compound, case, theory, result
baddeleyite-type HfO₂, "tantalum-silicon pair (Ta_Hf–Si_Hf), defect charge 0, C1 point symmetry", RPBE at r2SCAN's lattice, mean distance from Si to 3 O neighbours (for the defect's Si) 1.703 Å
theta-Al₂O₃, "silicon-nitrogen pair (Si_Al–N_O), net charge +1, oxygen site of coordination number 3, defect symmetry C1", r2SCAN meta-GGA, mean distance from Si to 3 O neighbours (for the defect's Si) 1.653 Å; bond length N-Si (at the defect) 1.717 Å; net spin moment 1 μB